## Ni2Si (Pnma)
linear response in r2SCAN results
r2SCAN electron-phonon coupling constant λ including any spin-orbit correction: 0.32